Computed values

When Li3GaP2O8 [C2/m] is calculated with r²SCAN, the calculated density is 3.533 g/cm3, the mean nearest-neighbour distance is 1.649 Å, the a-axis lattice constant is 8.026 Å, the cell parameter along the b axis is 5.320 Å, the unit-cell parameter c is 6.174 Å and the angle β between the conventional lattice vectors a and c is 90.49 °.
When ordered Ba0.25Ca0.75Se [P4/mmm] (under an applied pressure of 2 GPa) is calculated with LDA, the atomic volume is 26 A^3/atom.
When BeCdSi2P4 [I-4] (lattice parameters set to BeZnSi2P4 values) is calculated with TASK, the theoretical minimum vertical band gap is 1.992 eV.
We ran HSE06 on InAl3As2P2 [P3m1] and found that its lowest ω_opt(Γ) (< 0 if imaginary) is 54.74 cm^-1.